Simulation summary

Crystal; Symmetry; System; Method; Remark; ³³S Fermi contact hyperfine coupling [MHz]; Dipolar part T of the ³³S hyperfine tensor (A∥ = A_iso + 2T) [MHz]
Ge; -; (In_Ge + S_Ge) complex, at the measured lattice, charge 0, spin 1/2, about C3v symmetry, nucleus: S with 3 Ge at 2.47 to 2.48 Å and 1 In at 2.65 Å, part of the defect, 2.47 Å from the atom with the most spin; r2SCAN on HSE06 geometries; "the cell is far too small for this state; sensitive to the k-mesh; the isotropic part lacks core polarization"; 245; 4.26
C; Fd-3m, cubic; (N_C + S_C) complex, charge +2, spin 1/2, about C3v symmetry, nucleus: S with 3 C at 1.68 Å and 1 N at 1.98 Å, part of the defect, 1.98 Å from the atom with the most spin; HSE06; the isotropic part lacks core polarization; 243; 43.0
monoclinic HfO2; P21/c; C on O's site next to S on O's site, charge -1, spin 1/2, on the O site with 4 Hf at a mean 2.20 Å and the O site with 3 Hf at a mean 2.08 Å, about C1 symmetry, nucleus: S with 4 Hf at 2.37 to 3.02 Å, 1 C at 2.39 Å and 1 O at 2.70 Å, part of the defect, 2.39 Å from the atom with the most spin; PBEsol on HSE06 geometries; "this charge is never the stable one; the isotropic part lacks core polarization"; 51.3; 21.4